First-principles data

Task: estimate the DFT (r2SCAN) result for K$_4$YPu$_3$O$_{12}$ (I4/mmm, tetragonal).
Answer: total spin mag. moment incl. SO coupling 4.71 μB per formula unit

Task: estimate the r2SCAN+rVV10 result for Rb$_3$CeNd$_2$Se$_6$ (C2/m, monoclinic).
Answer: ΔH$_f$ -2.0 eV per atom

Q: What does r2SCAN+U give for K2U3TaO12 (C2/m)?
A: The average atomic basin volume of potassium from Bader analysis is 22.1 Å3, the average atomic basin volume of uranium from Bader analysis is 14.8 Å3, the average atomic basin volume of tantalum from Bader analysis is 9.0 Å3 and the average atomic basin volume of oxygen from Bader analysis is 16.9 Å3.

Q: What does DFT (r2SCAN) give for Y$_5$Ge$_3$ (P6$_3$/mcm, hexagonal)?
A: The abs. cross section per particle volume (small sphere in water, 400–700 nm) is 14 μm²/μm³ and the abs. cross section per particle volume (small sphere in water, 700–1350 nm) is 4.5 μm²/μm³.